Computed values

GeSi3C4 in P3m1, -1.5% biaxial strain in the (0001) plane by PBEsol → volume per atom 10.4 Å³/atom
Sc₂Ni₂SnS in R3m, #160, (0001) biaxial strain, ε = -1% by PET-OMat-S (machine-learned potential) → volume per atom 17.3 Å³/atom
FeCoNi₂ in Pmmm, #47, (001) biaxial strain, ε = -2% by PBEsol → magnetization M 1.38 Bohr magnetons per atom
VMn7C2 in P4/mmm by MACE-MPA-0 (machine-learned potential) → E_form -0.06 eV/atom